Relaxed structures from a DFT study of Ni on Sn's site in SnO2 (P42/mnm)

They can include metastable forms and reference structures, such as a clean host or a free molecule. Learned potentials proposed many of the starting structures, and made any amorphous part.

A periodic cell (NiO80Sn39), relaxed in HSE06:
120
Lattice="9.5091 -4.7546 -6.3757 -4.7546 -9.5091 6.3757 -9.5091 4.7546 -6.3757" pbc="T T T"
O 0.871 -0.873 -11.291
O 1.417 -3.272 -9.582
O -1.446 -1.442 -9.558
Sn 0 0.001 -9.622
O -3.258 1.435 -9.578
O -3.83 -5.681 -7.965
O -0.941 -3.844 -7.965
O 3.818 -3.825 -7.977
Sn -2.385 -2.37 -7.97
Sn 2.354 -2.375 -7.974
O -3.839 -0.911 -7.966
O 0.91 -0.917 -7.992
O -5.679 0.944 -7.979
O -3.394 -8.148 -6.376
O -1.495 -6.264 -6.376
O 3.296 -6.206 -6.376
Sn -0.026 -4.772 -6.376
Sn -4.752 -4.75 -6.376
Sn 4.744 -4.741 -6.376
O -3.303 -3.293 -6.376
O 1.433 -3.301 -6.376
O 6.186 -3.278 -6.376
O -1.458 -1.453 -6.376
O -6.219 -1.443 -6.376
Sn -4.766 0.025 -6.376
Sn 0 0 -6.376
O -8.039 1.426 -6.376
O -3.284 1.46 -6.376
O -5.626 -8.635 -4.915
O -0.926 -8.605 -4.787
O 3.844 -8.585 -4.784
Sn -7.101 -7.154 -4.801
Sn -2.422 -7.187 -4.793
Sn 2.377 -7.131 -4.781
Sn 7.177 -7.076 -4.792
O -3.83 -5.68 -4.787
O 0.911 -5.678 -4.784
O 5.681 -5.657 -4.787
O -5.663 -3.822 -4.776
O -0.941 -3.844 -4.786
O 3.818 -3.825 -4.774
Sn -7.132 -2.377 -4.781
Sn -2.385 -2.37 -4.781
Sn 2.354 -2.375 -4.778
O -8.6 -0.931 -4.776
O -3.839 -0.911 -4.785
O 0.91 -0.917 -4.76
O -5.679 0.944 -4.773
Sn -7.162 2.401 -4.801
O -1.496 -10.944 -3.203
Sn 0.001 -9.518 -3.187
Sn 4.777 -9.499 -3.188
O -3.308 -8.066 -3.182
O 1.459 -8.059 -3.19
O 6.225 -8.031 -3.204
O -6.171 -6.236 -3.206
O -1.47 -6.231 -3.204
O 3.296 -6.204 -3.19
Sn -9.508 -4.763 -3.189
Sn -0.022 -4.763 -3.188
Sn -4.732 -4.745 -3.188
Sn 4.754 -4.745 -3.187
O -8.05 -3.304 -3.186
O -3.284 -3.277 -3.172
O 1.417 -3.272 -3.17
O -10.979 -1.477 -3.172
O -6.214 -1.449 -3.186
O -1.446 -1.442 -3.194
Sn -9.531 -0.009 -3.188
Sn -4.755 0.01 -3.189
O -3.259 1.436 -3.173
Sn 0 0 -3.129
Sn 2.408 -11.909 -1.575
O 0.925 -10.452 -1.603
O -5.664 -8.592 -1.616
O -0.915 -8.597 -1.591
O 3.846 -8.577 -1.6
Sn -7.108 -7.133 -1.598
Sn -2.369 -7.138 -1.594
Sn 2.377 -7.131 -1.595
O -8.572 -5.683 -1.602
O -3.813 -5.664 -1.589
O 0.909 -5.686 -1.6
O -10.435 -3.851 -1.589
O -5.665 -3.83 -1.592
O -0.924 -3.828 -1.589
Sn -11.931 -2.432 -1.583
Sn -7.132 -2.377 -1.595
Sn 2.347 -2.354 -1.575
Sn -2.332 -2.322 -1.583
O -8.598 -0.923 -1.592
O -3.828 -0.903 -1.589
O 0.871 -0.874 -1.461
O -1.471 -10.968 0
O 3.285 -10.934 0
Sn 0.012 -9.533 0
O -3.296 -8.055 0
O 1.465 -8.065 0
O -10.94 -6.23 0
O -6.187 -6.207 0
O -1.452 -6.215 0
Sn -9.498 -4.768 0
Sn -0.002 -4.758 0
Sn -4.729 -4.736 0
O -8.05 -3.302 0
O -3.259 -3.244 0
O -1.361 -1.36 0
Ni 0 0 0
O 0.925 -10.452 1.603
O -5.664 -8.592 1.616
O -0.915 -8.597 1.591
Sn -7.108 -7.133 1.598
Sn -2.369 -7.138 1.594
O -8.572 -5.683 1.601
O -3.813 -5.664 1.589
O -0.924 -3.828 1.589
O -1.496 -10.944 3.202
O -3.308 -8.066 3.182
O -6.171 -6.236 3.206
O -5.625 -8.635 4.915

A periodic cell (NiO80Sn39, charge -1, net moment 3 μB), relaxed in HSE06:
120
Lattice="9.5091 -4.7546 -6.3757 -4.7546 -9.5091 6.3757 -9.5091 4.7546 -6.3757" pbc="T T T"
O 0.905 -0.909 -11.193
O 1.441 -3.302 -9.564
O -1.459 -1.451 -9.553
Sn 0 0 -9.616
O -3.294 1.457 -9.561
O -3.83 -5.673 -7.969
O -0.935 -3.837 -7.967
O 3.818 -3.831 -7.969
Sn -2.389 -2.37 -7.973
Sn 2.36 -2.375 -7.972
O -3.848 -0.913 -7.964
O 0.914 -0.919 -7.979
O -5.693 0.939 -7.975
O -3.338 -8.098 -6.376
O -1.466 -6.233 -6.376
O 3.299 -6.208 -6.376
Sn -4.756 -4.757 -6.376
Sn -0.019 -4.765 -6.376
Sn 4.754 -4.743 -6.376
O -3.305 -3.296 -6.376
O 1.439 -3.301 -6.376
O 6.19 -3.28 -6.376
O -1.464 -1.454 -6.376
O -6.22 -1.445 -6.376
Sn -4.775 0.028 -6.376
Sn 0 0 -6.376
O -8.042 1.43 -6.376
O -3.293 1.461 -6.376
O -5.659 -8.6 -4.818
O -0.916 -8.601 -4.779
O 3.838 -8.585 -4.785
Sn -7.092 -7.165 -4.788
Sn -2.41 -7.175 -4.798
Sn 2.378 -7.132 -4.783
Sn 7.166 -7.088 -4.798
O -3.83 -5.673 -4.782
O 0.918 -5.678 -4.785
O 5.672 -5.662 -4.779
O -5.665 -3.82 -4.778
O -0.935 -3.837 -4.785
O 3.818 -3.831 -4.782
Sn -7.131 -2.377 -4.781
Sn -2.389 -2.37 -4.779
Sn 2.36 -2.375 -4.78
O -8.598 -0.934 -4.778
O -3.848 -0.913 -4.787
O 0.914 -0.918 -4.772
O -5.693 0.939 -4.777
Sn -7.171 2.41 -4.788
O -1.459 -10.966 -3.185
Sn 0.009 -9.525 -3.185
Sn 4.769 -9.502 -3.191
O -3.294 -8.057 -3.177
O 1.46 -8.058 -3.189
O 6.216 -8.039 -3.204
O -6.195 -6.207 -3.188
O -1.461 -6.225 -3.204
O 3.295 -6.205 -3.19
Sn -9.5 -4.77 -3.191
Sn -0.014 -4.761 -3.191
Sn -4.74 -4.747 -3.185
Sn 4.747 -4.739 -3.185
O -8.049 -3.304 -3.186
O -3.293 -3.284 -3.172
O 1.441 -3.302 -3.188
O -10.97 -1.47 -3.172
O -6.214 -1.451 -3.187
O -1.459 -1.451 -3.199
Sn -9.523 -0.007 -3.185
Sn -4.763 0.016 -3.191
O -3.294 1.458 -3.191
Sn 0 0 -3.135
Sn 2.417 -11.919 -1.588
O 0.94 -10.448 -1.599
O -5.668 -8.59 -1.604
O -0.906 -8.596 -1.589
O 3.845 -8.575 -1.598
Sn -7.113 -7.134 -1.596
Sn -2.365 -7.138 -1.597
Sn 2.378 -7.132 -1.595
O -8.571 -5.677 -1.594
O -3.819 -5.672 -1.591
O 0.911 -5.689 -1.598
O -10.425 -3.847 -1.597
O -5.672 -3.83 -1.591
O -0.924 -3.836 -1.594
Sn -11.92 -2.421 -1.578
Sn -7.131 -2.377 -1.593
Sn -2.343 -2.333 -1.578
Sn 2.338 -2.344 -1.588
O -8.591 -0.924 -1.591
O -3.838 -0.907 -1.597
O 0.905 -0.909 -1.558
O -1.461 -10.97 0
O 3.288 -10.939 0
Sn 0.021 -9.537 0
O -3.29 -8.055 0
O 1.466 -8.064 0
O -10.943 -6.229 0
O -6.193 -6.207 0
O -1.449 -6.213 0
Sn -9.508 -4.766 0
Sn 0.002 -4.752 0
Sn -4.735 -4.744 0
O -8.053 -3.301 0
O -3.287 -3.276 0
O -1.416 -1.411 0
Ni 0 0 0
O 0.94 -10.448 1.599
O -5.668 -8.59 1.603
O -0.906 -8.596 1.588
Sn -7.114 -7.134 1.596
Sn -2.365 -7.138 1.597
O -8.571 -5.677 1.593
O -3.819 -5.672 1.591
O -0.924 -3.836 1.593
O -1.46 -10.966 3.185
O -3.294 -8.057 3.177
O -6.195 -6.206 3.188
O -5.659 -8.6 4.817

A periodic cell (NiO80Sn39, charge -2, net moment 2 μB), relaxed in HSE06:
120
Lattice="9.5091 -4.7546 -6.3757 -4.7546 -9.5091 6.3757 -9.5091 4.7546 -6.3757" pbc="T T T"
O 0.928 -0.933 -11.134
O 1.459 -3.324 -9.553
Sn 0 0 -9.624
O -3.32 1.474 -9.55
O -1.47 -1.457 -9.549
O -3.825 -5.658 -7.976
O -0.929 -3.828 -7.969
O 3.814 -3.833 -7.963
Sn -2.391 -2.37 -7.976
Sn 2.362 -2.372 -7.972
O -3.855 -0.913 -7.963
O 0.915 -0.919 -7.973
O -5.703 0.936 -7.973
O -3.283 -8.045 -6.376
O -1.439 -6.204 -6.376
O 3.299 -6.208 -6.376
Sn -4.754 -4.763 -6.376
Sn -0.012 -4.756 -6.376
Sn 4.762 -4.745 -6.376
O -3.306 -3.294 -6.376
O 1.443 -3.298 -6.376
O 6.184 -3.274 -6.376
O -1.469 -1.453 -6.376
O -6.221 -1.446 -6.376
Sn -4.78 0.031 -6.376
Sn 0 0 -6.376
O -8.039 1.425 -6.376
O -3.298 1.46 -6.376
O -5.682 -8.576 -4.758
O -0.9 -8.596 -4.771
O 3.83 -8.586 -4.785
Sn -7.086 -7.171 -4.783
Sn -2.403 -7.169 -4.805
Sn 2.377 -7.131 -4.783
Sn 7.158 -7.094 -4.805
O -3.825 -5.658 -4.775
O 0.925 -5.676 -4.785
O 5.655 -5.667 -4.771
O -5.666 -3.816 -4.781
O -0.929 -3.828 -4.782
O 3.814 -3.833 -4.789
Sn -7.132 -2.377 -4.782
Sn -2.391 -2.37 -4.776
Sn 2.362 -2.372 -4.78
O -8.598 -0.938 -4.781
O -3.855 -0.913 -4.788
O 0.915 -0.919 -4.779
O -5.703 0.936 -4.779
Sn -7.178 2.417 -4.783
O -1.434 -10.982 -3.175
Sn 0.016 -9.53 -3.184
Sn 4.764 -9.502 -3.192
O -3.284 -8.052 -3.174
O 1.463 -8.058 -3.188
O 6.209 -8.04 -3.206
O -6.213 -6.184 -3.177
O -1.454 -6.222 -3.206
O 3.292 -6.205 -3.188
Sn -9.493 -4.776 -3.192
Sn -0.009 -4.761 -3.192
Sn -4.745 -4.747 -3.184
Sn 4.739 -4.733 -3.184
O -8.046 -3.303 -3.188
O -3.3 -3.286 -3.17
O 1.459 -3.324 -3.199
O -10.963 -1.468 -3.17
O -6.217 -1.45 -3.188
O -1.47 -1.457 -3.202
Sn -9.518 -0.007 -3.184
Sn -4.77 0.022 -3.192
O -3.32 1.474 -3.201
Sn 0 0 -3.127
Sn 2.423 -11.925 -1.593
O 0.949 -10.445 -1.597
O -5.669 -8.59 -1.597
O -0.899 -8.596 -1.587
O 3.844 -8.57 -1.595
Sn -7.116 -7.136 -1.596
Sn -2.363 -7.139 -1.6
Sn 2.377 -7.131 -1.594
O -8.568 -5.675 -1.587
O -3.825 -5.68 -1.594
O 0.911 -5.692 -1.595
O -0.929 -3.85 -1.601
O -10.409 -3.841 -1.605
O -5.68 -3.832 -1.591
Sn -11.912 -2.415 -1.57
Sn -7.132 -2.377 -1.592
Sn -2.351 -2.339 -1.571
Sn 2.331 -2.338 -1.593
O -8.584 -0.922 -1.591
O -3.854 -0.912 -1.605
O 0.928 -0.933 -1.618
O -1.456 -10.968 0
O 3.285 -10.934 0
Sn 0.026 -9.539 0
O -3.286 -8.055 0
O 1.467 -8.063 0
O -10.938 -6.234 0
O -6.197 -6.21 0
O -1.448 -6.214 0
Sn -9.516 -4.763 0
Sn -4.742 -4.753 0
Sn 0 -4.745 0
O -8.053 -3.3 0
O -3.315 -3.304 0
O -1.472 -1.463 0
Ni 0 0 0
O 0.949 -10.445 1.597
O -5.669 -8.59 1.597
O -0.899 -8.595 1.587
Sn -7.116 -7.136 1.596
Sn -2.363 -7.139 1.6
O -8.568 -5.675 1.587
O -3.825 -5.68 1.594
O -0.929 -3.85 1.6
O -1.434 -10.982 3.174
O -3.284 -8.052 3.174
O -6.213 -6.184 3.177
O -5.683 -8.576 4.758

A periodic cell (NiO80Sn39), relaxed in DD-r2SCAN (24.3% exact exchange):
120
Lattice="9.4416 -4.7208 -6.343 -4.7208 -9.4416 6.343 -9.4416 4.7208 -6.343" pbc="T T T"
O 0.866 -0.869 -11.236
Sn 0 0 -9.574
O 1.404 -3.251 -9.533
O -1.434 -1.43 -9.509
O -3.237 1.423 -9.529
O 0.905 -0.912 -7.951
O -3.801 -5.643 -7.923
O -0.936 -3.814 -7.924
O 3.788 -3.796 -7.936
Sn -2.368 -2.353 -7.929
Sn 2.336 -2.359 -7.933
O -3.81 -0.907 -7.925
O -5.641 0.94 -7.938
O -3.372 -8.094 -6.343
O -1.482 -6.217 -6.343
O 3.274 -6.16 -6.343
Sn -4.719 -4.716 -6.343
Sn -0.027 -4.739 -6.343
Sn 4.71 -4.707 -6.343
O -3.281 -3.271 -6.343
O 1.42 -3.28 -6.343
O 6.14 -3.257 -6.343
O -6.173 -1.431 -6.343
O -1.445 -1.441 -6.343
Sn -4.733 0.025 -6.343
Sn 0 0 -6.343
O -7.984 1.414 -6.343
O -3.262 1.447 -6.343
O -5.587 -8.572 -4.893
O -0.922 -8.543 -4.763
O 3.814 -8.522 -4.759
Sn -7.051 -7.104 -4.777
Sn -2.405 -7.136 -4.768
Sn 2.36 -7.081 -4.756
Sn 7.126 -7.026 -4.768
O -3.801 -5.642 -4.762
O 0.906 -5.639 -4.759
O 5.643 -5.619 -4.763
O -5.625 -3.793 -4.751
O -0.936 -3.814 -4.761
Sn -7.081 -2.36 -4.756
Sn -2.368 -2.353 -4.756
Sn 2.337 -2.359 -4.753
O -8.538 -0.927 -4.751
O -3.81 -0.907 -4.76
Sn -7.112 2.384 -4.777
O 3.788 -3.796 -4.749
O 0.905 -0.912 -4.735
O -5.641 0.939 -4.748
O -1.484 -10.864 -3.187
Sn 0.001 -9.451 -3.17
Sn 4.743 -9.432 -3.172
O -3.287 -8.012 -3.166
O 1.446 -8.004 -3.173
O 6.179 -7.976 -3.188
O -6.125 -6.19 -3.19
O -1.458 -6.186 -3.188
O 3.274 -6.158 -3.173
Sn -9.441 -4.73 -3.172
Sn -4.699 -4.711 -3.171
Sn -0.023 -4.73 -3.172
Sn 4.72 -4.711 -3.17
O -7.995 -3.283 -3.169
O -3.263 -3.256 -3.155
O 1.404 -3.251 -3.152
O -10.9 -1.465 -3.155
O -6.167 -1.437 -3.169
O -1.434 -1.43 -3.176
Sn -9.464 -0.009 -3.171
Sn -4.722 0.01 -3.172
O -3.237 1.423 -3.156
Sn 0 0 -3.112
Sn 2.391 -11.825 -1.566
O 0.92 -10.38 -1.595
O -5.626 -8.529 -1.608
O -0.911 -8.535 -1.582
O 3.817 -8.514 -1.592
Sn -7.058 -7.083 -1.59
Sn -2.353 -7.088 -1.586
Sn 2.36 -7.081 -1.586
O -8.509 -5.645 -1.593
O -3.785 -5.627 -1.581
O 0.904 -5.648 -1.592
O -10.364 -3.822 -1.58
O -5.627 -3.802 -1.584
O -0.92 -3.799 -1.58
Sn -11.847 -2.415 -1.574
Sn -7.081 -2.36 -1.586
Sn -2.316 -2.305 -1.574
Sn 2.33 -2.337 -1.566
O -8.535 -0.919 -1.584
O -3.799 -0.898 -1.58
O 0.866 -0.869 -1.449
O -1.459 -10.889 0
O 3.263 -10.855 0
Sn 0.011 -9.466 0
O -3.276 -8 0
O 1.452 -8.01 0
O -10.861 -6.184 0
O -6.141 -6.161 0
O -1.44 -6.17 0
Sn -9.431 -4.734 0
Sn -4.695 -4.702 0
Sn -0.002 -4.726 0
O -7.995 -3.281 0
O -3.239 -3.224 0
O -1.349 -1.347 0
Ni 0 0 0
O 0.92 -10.381 1.595
O -5.626 -8.529 1.608
O -0.911 -8.535 1.583
Sn -7.058 -7.083 1.59
Sn -2.353 -7.088 1.587
O -8.509 -5.645 1.594
O -3.785 -5.627 1.582
O -0.92 -3.799 1.581
O -1.484 -10.864 3.187
O -3.287 -8.012 3.167
O -6.125 -6.19 3.19
O -5.587 -8.572 4.894

A periodic cell (NiO80Sn39, charge -1, net moment 3 μB), relaxed in DD-r2SCAN (24.3% exact exchange):
120
Lattice="9.4416 -4.7208 -6.343 -4.7208 -9.4416 6.343 -9.4416 4.7208 -6.343" pbc="T T T"
O 0.9 -0.904 -11.136
Sn 0 0.001 -9.567
O 1.428 -3.281 -9.515
O -1.447 -1.439 -9.503
O -3.273 1.446 -9.511
O -3.801 -5.634 -7.928
O -0.931 -3.808 -7.925
O 3.788 -3.803 -7.928
Sn -2.372 -2.353 -7.931
Sn 2.342 -2.359 -7.93
O -3.82 -0.908 -7.923
O 0.909 -0.914 -7.938
O -5.655 0.935 -7.934
O -3.318 -8.043 -6.343
O -1.455 -6.187 -6.343
O 3.277 -6.162 -6.343
Sn -4.722 -4.722 -6.343
Sn -0.02 -4.732 -6.343
Sn 4.72 -4.71 -6.343
O -3.283 -3.273 -6.343
O 1.426 -3.28 -6.343
O 6.142 -3.258 -6.343
O -6.175 -1.432 -6.343
O -1.452 -1.441 -6.343
Sn -4.741 0.028 -6.343
Sn 0 0 -6.343
O -7.987 1.418 -6.343
O -3.273 1.449 -6.342
O -5.621 -8.537 -4.794
O -0.913 -8.538 -4.754
O 3.808 -8.522 -4.76
Sn -7.043 -7.112 -4.763
Sn -2.395 -7.125 -4.773
Sn 2.36 -7.081 -4.758
Sn 7.116 -7.036 -4.773
O -3.801 -5.634 -4.757
O 0.912 -5.64 -4.76
O 5.633 -5.624 -4.754
O -5.626 -3.791 -4.753
O -0.931 -3.808 -4.76
O 3.788 -3.802 -4.757
Sn -7.082 -2.36 -4.756
Sn -2.372 -2.353 -4.754
Sn 2.342 -2.359 -4.755
O -8.537 -0.929 -4.753
O -3.82 -0.908 -4.762
O -5.656 0.934 -4.751
Sn -7.12 2.392 -4.764
O 0.909 -0.914 -4.747
O -1.448 -10.887 -3.168
Sn 0.008 -9.457 -3.168
Sn 4.735 -9.434 -3.174
O -3.274 -8.002 -3.159
O 1.448 -8.003 -3.172
O 6.17 -7.983 -3.188
O -6.15 -6.16 -3.171
O -1.45 -6.179 -3.188
O 3.273 -6.159 -3.172
Sn -9.434 -4.736 -3.174
Sn -4.706 -4.713 -3.168
Sn -0.015 -4.727 -3.174
Sn 4.712 -4.705 -3.168
O -7.994 -3.282 -3.17
O -3.272 -3.262 -3.154
O 1.428 -3.28 -3.171
O -10.891 -1.458 -3.155
O -6.169 -1.438 -3.17
O -1.447 -1.439 -3.183
Sn -9.457 -0.007 -3.168
Sn -4.729 0.016 -3.174
O -3.273 1.446 -3.174
Sn -0.001 0 -3.119
Sn 2.398 -11.833 -1.579
O 0.934 -10.375 -1.591
O -5.63 -8.527 -1.595
O -0.902 -8.533 -1.58
O 3.815 -8.511 -1.589
Sn -7.064 -7.082 -1.587
Sn -2.349 -7.087 -1.588
Sn 2.36 -7.081 -1.586
O 0.905 -5.65 -1.589
O -8.509 -5.638 -1.585
O -3.79 -5.633 -1.582
O -10.354 -3.817 -1.588
O -5.634 -3.801 -1.582
O -0.92 -3.807 -1.585
Sn -11.837 -2.405 -1.569
Sn -7.081 -2.36 -1.585
Sn -2.326 -2.316 -1.569
Sn 2.322 -2.328 -1.579
O -8.529 -0.919 -1.583
O -3.809 -0.903 -1.588
O 0.9 -0.904 -1.549
O -1.449 -10.89 0
O 3.265 -10.858 0
Sn 0.02 -9.469 0
O -3.27 -7.999 0.001
O 1.454 -8.008 0
O -10.864 -6.183 0
O -6.147 -6.161 0.001
O -1.438 -6.167 0.001
Sn -9.441 -4.731 0
Sn -4.701 -4.709 0.001
Sn 0 -4.719 0.001
O -7.998 -3.279 0
O -3.266 -3.254 0.001
O -1.404 -1.398 0
Ni 0 0 0
O 0.934 -10.375 1.592
O -5.63 -8.527 1.596
O -0.902 -8.533 1.581
Sn -7.064 -7.082 1.588
Sn -2.349 -7.088 1.589
O -8.509 -5.638 1.586
O -3.79 -5.633 1.583
O -0.92 -3.807 1.586
O -1.448 -10.887 3.169
O -3.274 -8.002 3.161
O -6.15 -6.16 3.172
O -5.622 -8.537 4.794

A periodic cell (NiO80Sn39, charge -2, net moment 2 μB), relaxed in DD-r2SCAN (24.3% exact exchange):
120
Lattice="9.4416 -4.7208 -6.343 -4.7208 -9.4416 6.343 -9.4416 4.7208 -6.343" pbc="T T T"
O 0.924 -0.93 -11.073
Sn -0.001 0 -9.574
O 1.447 -3.304 -9.503
O -1.458 -1.444 -9.499
O -3.301 1.463 -9.501
O -3.797 -5.62 -7.936
O -0.925 -3.8 -7.928
O 3.785 -3.805 -7.921
Sn -2.374 -2.353 -7.934
Sn 2.344 -2.356 -7.931
O -3.826 -0.909 -7.922
O 0.91 -0.915 -7.931
O -5.665 0.93 -7.931
O -3.263 -7.991 -6.343
O -1.43 -6.16 -6.343
O 3.277 -6.163 -6.343
Sn -4.72 -4.729 -6.343
Sn -0.013 -4.723 -6.343
Sn 4.728 -4.713 -6.343
O -3.284 -3.273 -6.343
O 1.43 -3.277 -6.343
O 6.136 -3.252 -6.343
O -6.176 -1.433 -6.343
O -1.457 -1.441 -6.343
Sn -4.746 0.03 -6.343
Sn -0.001 0 -6.343
O -7.984 1.411 -6.343
O -3.277 1.448 -6.343
O 3.8 -8.523 -4.76
Sn -7.039 -7.117 -4.758
Sn -2.389 -7.12 -4.78
Sn 2.36 -7.081 -4.758
Sn 7.109 -7.042 -4.78
O 0.919 -5.639 -4.76
O -5.627 -3.787 -4.756
O -0.925 -3.8 -4.758
O 3.785 -3.805 -4.764
Sn -7.082 -2.36 -4.757
Sn -2.374 -2.353 -4.751
Sn 2.344 -2.356 -4.755
O -8.537 -0.934 -4.756
O -3.826 -0.909 -4.763
O 0.91 -0.915 -4.754
O -5.665 0.93 -4.754
Sn -7.124 2.396 -4.758
O -5.646 -8.511 -4.73
O -0.897 -8.533 -4.746
O -3.797 -5.62 -4.75
O 5.616 -5.629 -4.746
O -1.421 -10.904 -3.158
Sn 0.015 -9.462 -3.168
Sn 4.73 -9.434 -3.175
O -3.264 -7.997 -3.156
O 1.45 -8.003 -3.171
O 6.163 -7.985 -3.189
O -1.443 -6.177 -3.19
O 3.27 -6.159 -3.171
O -6.169 -6.137 -3.16
Sn -9.427 -4.741 -3.174
Sn -4.712 -4.713 -3.167
Sn -0.01 -4.728 -3.175
Sn 4.705 -4.7 -3.168
O -7.992 -3.282 -3.171
O -3.279 -3.264 -3.153
O 1.447 -3.304 -3.182
O -10.885 -1.456 -3.153
O -6.172 -1.438 -3.171
O -1.458 -1.444 -3.187
Sn -9.452 -0.007 -3.167
Sn -4.736 0.021 -3.174
O -3.301 1.463 -3.185
Sn -0.001 0 -3.111
Sn 2.403 -11.837 -1.584
O 0.943 -10.371 -1.588
O -5.632 -8.526 -1.588
O -0.896 -8.532 -1.579
O 3.815 -8.507 -1.586
Sn -7.066 -7.085 -1.588
Sn -2.348 -7.088 -1.591
Sn 2.36 -7.081 -1.586
O 0.905 -5.654 -1.586
O -8.507 -5.636 -1.578
O -3.797 -5.641 -1.585
O -10.338 -3.812 -1.597
O -5.641 -3.802 -1.583
O -0.925 -3.821 -1.593
Sn -11.831 -2.399 -1.562
Sn -7.082 -2.36 -1.584
Sn -2.333 -2.321 -1.562
Sn 2.317 -2.325 -1.584
O -8.522 -0.918 -1.582
O -3.825 -0.908 -1.597
O 0.924 -0.93 -1.612
O -1.444 -10.889 0
O 3.262 -10.852 0
Sn 0.024 -9.471 0
O -3.265 -8 0
O 1.454 -8.008 0
O -10.858 -6.189 0
O -6.152 -6.164 0
O -1.438 -6.168 0
Sn -9.45 -4.728 0
Sn -4.709 -4.718 0
Sn -0.002 -4.712 0
O -7.999 -3.278 0
O -3.292 -3.281 0
O -1.459 -1.45 0
Ni -0.001 0 0
O 0.943 -10.371 1.589
O -5.632 -8.527 1.589
O -0.896 -8.532 1.58
Sn -7.066 -7.085 1.588
Sn -2.348 -7.088 1.592
O -8.507 -5.636 1.579
O -3.797 -5.641 1.586
O -0.925 -3.821 1.593
O -1.421 -10.904 3.158
O -3.264 -7.997 3.156
O -6.169 -6.137 3.161
O -5.646 -8.511 4.731

A periodic cell (NiO80Sn39, charge -1, net moment 3 μB), relaxed in r2SCAN:
120
Lattice="9.5192 -4.7596 -6.4013 -4.7596 -9.5192 6.4013 -9.5192 4.7596 -6.4013" pbc="T T T"
O 0.908 -0.912 -11.235
Sn 0 0 -9.654
O 1.443 -3.308 -9.601
O -1.461 -1.452 -9.59
O -3.301 1.46 -9.598
O -3.834 -5.681 -8
O -0.938 -3.839 -7.998
O 3.819 -3.835 -8.001
Sn -2.392 -2.373 -8.004
Sn 2.362 -2.377 -8.003
O -3.853 -0.915 -7.995
O 0.915 -0.92 -8.01
O -5.702 0.941 -8.007
O -3.345 -8.109 -6.401
O -1.467 -6.238 -6.401
O 3.303 -6.213 -6.401
Sn -4.762 -4.761 -6.401
Sn -0.019 -4.769 -6.401
Sn 4.758 -4.748 -6.401
O -3.31 -3.301 -6.401
O 1.439 -3.306 -6.401
O 6.193 -3.283 -6.401
O -1.465 -1.455 -6.401
O -6.227 -1.445 -6.401
Sn -4.781 0.028 -6.401
Sn 0 0 -6.401
O -8.051 1.43 -6.401
O -3.299 1.462 -6.401
O -5.668 -8.607 -4.834
O -0.92 -8.609 -4.798
O 3.84 -8.592 -4.804
Sn -7.101 -7.171 -4.806
Sn -2.413 -7.182 -4.816
Sn 2.379 -7.139 -4.802
Sn 7.172 -7.096 -4.816
O -3.834 -5.681 -4.801
O 0.919 -5.685 -4.804
O 5.679 -5.669 -4.798
O -5.672 -3.822 -4.796
O -0.938 -3.84 -4.804
O 3.819 -3.835 -4.801
Sn -7.14 -2.379 -4.8
Sn -2.392 -2.373 -4.798
Sn 2.362 -2.377 -4.799
O -8.607 -0.936 -4.796
O -3.853 -0.915 -4.806
O 0.915 -0.92 -4.791
O -5.702 0.941 -4.795
Sn -7.178 2.413 -4.807
O -1.459 -10.978 -3.196
Sn 0.008 -9.535 -3.197
Sn 4.773 -9.512 -3.203
O -3.299 -8.066 -3.188
O 1.46 -8.067 -3.202
O 6.221 -8.049 -3.216
O -6.203 -6.21 -3.199
O -1.462 -6.229 -3.216
O 3.299 -6.21 -3.202
Sn -9.511 -4.775 -3.203
Sn -4.746 -4.753 -3.197
Sn -0.014 -4.765 -3.203
Sn 4.751 -4.743 -3.197
O -8.059 -3.308 -3.199
O -3.298 -3.289 -3.184
O 1.442 -3.308 -3.201
O -10.981 -1.47 -3.184
O -6.22 -1.451 -3.199
O -1.461 -1.452 -3.212
Sn -9.533 -0.006 -3.197
Sn -4.769 0.016 -3.203
O -3.302 1.46 -3.204
Sn -0.001 0 -3.148
Sn 2.418 -11.931 -1.594
O 0.942 -10.46 -1.605
O -5.676 -8.598 -1.609
O -0.908 -8.603 -1.594
O 3.847 -8.582 -1.604
Sn -7.122 -7.141 -1.601
Sn -2.368 -7.145 -1.602
Sn 2.379 -7.139 -1.601
O -8.58 -5.683 -1.599
O -3.822 -5.679 -1.597
O 0.912 -5.696 -1.604
O -10.439 -3.85 -1.602
O -5.679 -3.833 -1.597
O -0.926 -3.838 -1.599
Sn -11.932 -2.422 -1.585
Sn -7.14 -2.379 -1.599
Sn -2.347 -2.337 -1.585
Sn 2.341 -2.347 -1.594
O -8.6 -0.926 -1.597
O -3.84 -0.909 -1.602
O 0.907 -0.912 -1.567
O -1.461 -10.98 0
O 3.291 -10.949 0.001
Sn 0.021 -9.547 0
O -3.295 -8.064 0.001
O 1.467 -8.073 0.001
O -10.954 -6.235 0
O -6.199 -6.213 0
O -1.45 -6.218 0.001
Sn -9.519 -4.77 0
Sn 0.002 -4.757 0.001
Sn -4.741 -4.749 0.001
O -8.064 -3.305 0
O -3.293 -3.281 0.001
O -1.415 -1.41 0
Ni 0 0 0
O 0.942 -10.46 1.606
O -5.676 -8.598 1.61
O -0.908 -8.603 1.595
Sn -7.122 -7.141 1.603
Sn -2.368 -7.146 1.603
O -8.58 -5.683 1.6
O -3.822 -5.679 1.598
O -0.926 -3.838 1.6
O -1.459 -10.978 3.197
O -3.299 -8.066 3.19
O -6.203 -6.21 3.2
O -5.668 -8.607 4.834
